aqueous Si-O scission with H₃PO₄ as the etching species (SiF₃-OSiF₃ cluster for SiO₂), 3 additional explicit H₂O, etchant at 1 mol L⁻¹, associative reaction path / B3LYP-D4/C-PCM (remark: this method missed its lab check) / increase in Gibbs energy at 25 °C across the pair of points setting the barrier in ωB97M-V: 39.5 kJ/mol
zinc-blende InP in F4̄3m, cubic, Ptᵢ, charge-neutral / HSE06 (remark: from a small supercell, whose images affect the defect strongly) / distance between Pt and its 2 nearest P neighbours: 2.38 Å / distance between Pt and its nearest In neighbour: 2.56 Å / Pt–P distance (3rd nearest P atom): 2.69 Å / d(Pt–In) for the 2nd–3rd nearest In atoms: 2.75 Å